With r2SCAN meta-GGA, we obtain for ScNi6B4 (I-42m) a number of electrons in occupied 3d states per Sc atom of 1.9, a band center ε_3d − E_F of occupied Sc states of -3.44 eV, a number of electrons in occupied 3d states per Ni atom of 8.8, a band center ε_3d − E_F of occupied Ni states of -2.57 eV, a number of electrons in occupied 2p states per B atom of 2.8 and a band center ε_2p − E_F of occupied B states of -5.87 eV.
With r2SCAN meta-GGA, we obtain for Ti₆AlGe₃ (Cmcm, orthorhombic) a number of electrons in occupied 3d states per Ti atom of 3.0, a band center ε_3d − E_F of occupied Ti states of -1.45 eV, a number of electrons in occupied 3p states per Al atom of 2.5, a band center ε_3p − E_F of occupied Al states of -2.56 eV, a number of electrons in occupied 4s states per Ge atom of 1.3 and a band center ε_4s − E_F of occupied Ge states of -9.25 eV.